- tetragonal NbRuRhGa [I-4m2]: r2SCAN meta-GGA color coordinate L* 79, CIELAB red-green coordinate a* 0.00, yellowness (b*) -5, CIELAB chroma C* 5
- orthorhombic V6MoFe [Cmmm]: r2SCAN meta-GGA color coordinate L* 81, CIELAB red-green coordinate a* 1, yellowness (b*) 3, CIELAB chroma C* 3
- hexagonal Zr2NiAs2 [P63/mmc]: r2SCAN meta-GGA color coordinate L* 77, CIELAB red-green coordinate a* 5, yellowness (b*) 7, CIELAB chroma C* 9
- tetragonal Sc5RuRh4 [P4/mmm]: r2SCAN meta-GGA color coordinate L* 72, CIELAB red-green coordinate a* 8, yellowness (b*) 13, CIELAB chroma C* 15
- tetragonal CoRuRh2 [P4/mmm]: r2SCAN meta-GGA color coordinate L* 90, CIELAB red-green coordinate a* 0.00, yellowness (b*) 1, CIELAB chroma C* 2
- cubic ScNiPtIn [F-43m]: r2SCAN meta-GGA color coordinate L* 73, CIELAB red-green coordinate a* 3, yellowness (b*) 5, CIELAB chroma C* 6
- monoclinic TiRhCu [C2/c]: r2SCAN meta-GGA color coordinate L* 79, CIELAB red-green coordinate a* 0.00, yellowness (b*) -1, CIELAB chroma C* 1
- tetragonal Ni6GaSi [P4/mmm]: r2SCAN meta-GGA color coordinate L* 86, CIELAB red-green coordinate a* -2, yellowness (b*) 4, CIELAB chroma C* 4
- tetragonal Nb4Ir5Zn [P4/mmm]: r2SCAN meta-GGA color coordinate L* 80, CIELAB red-green coordinate a* -2, yellowness (b*) -3, CIELAB chroma C* 4
- Mg4In4Sn5 [I4/m]: r2SCAN meta-GGA color coordinate L* 94, CIELAB red-green coordinate a* 0.00, yellowness (b*) 0.00, CIELAB chroma C* 0.00
- rhombohedral Mg2B [R-3m]: r2SCAN meta-GGA color coordinate L* 93, CIELAB red-green coordinate a* -1, yellowness (b*) 0.00, CIELAB chroma C* 1
- tetragonal ScMgSn4 [I4/mcm]: r2SCAN meta-GGA color coordinate L* 81, CIELAB red-green coordinate a* 3, yellowness (b*) 1, CIELAB chroma C* 3
- monoclinic Sc3PtSn3 [C2/m]: r2SCAN meta-GGA color coordinate L* 74, CIELAB red-green coordinate a* -2, yellowness (b*) 1, CIELAB chroma C* 2
- rhombohedral Sr2FeRhO6 [R-3]: r2SCAN+U color coordinate L* 50, CIELAB red-green coordinate a* 5, yellowness (b*) 0.00, CIELAB chroma C* 5
- Pd3Pt2Al [Cmmm]: r2SCAN meta-GGA color coordinate L* 85, CIELAB red-green coordinate a* 1, yellowness (b*) 4, CIELAB chroma C* 4
- orthorhombic MnRh2As [Immm]: r2SCAN meta-GGA color coordinate L* 76, CIELAB red-green coordinate a* 1, yellowness (b*) 0.00, CIELAB chroma C* 2
- Y5Ga2Si2 [Cmce]: r2SCAN meta-GGA color coordinate L* 74, CIELAB red-green coordinate a* 1, yellowness (b*) 4, CIELAB chroma C* 4
- trigonal ordered HfAs0.75P0.25 [P-3m1]: r2SCAN meta-GGA color coordinate L* 76, CIELAB red-green coordinate a* -1, yellowness (b*) 10, CIELAB chroma C* 10
- YMg6Ag2 [P4/mmm]: r2SCAN meta-GGA color coordinate L* 92, CIELAB red-green coordinate a* -1, yellowness (b*) -2, CIELAB chroma C* 3
- rhombohedral RhPd2Au [R-3m]: r2SCAN meta-GGA color coordinate L* 86, CIELAB red-green coordinate a* 1, yellowness (b*) 3, CIELAB chroma C* 3
- TbPt2In [P63/mmc]: r2SCAN meta-GGA color coordinate L* 76, CIELAB red-green coordinate a* 3, yellowness (b*) 4, CIELAB chroma C* 5
- tetragonal LaY2AlN [P4/mmm]: r2SCAN meta-GGA color coordinate L* 77, CIELAB red-green coordinate a* 0.00, yellowness (b*) 0.00, CIELAB chroma C* 0.00
- tetragonal Dy4Co3Ga16 [P4/mmm]: r2SCAN meta-GGA color coordinate L* 80, CIELAB red-green coordinate a* 0.00, yellowness (b*) 0.00, CIELAB chroma C* 0.00
- tetragonal La2TiPt3Ga4 [P-4m2]: r2SCAN meta-GGA color coordinate L* 79, CIELAB red-green coordinate a* 3, yellowness (b*) 7, CIELAB chroma C* 8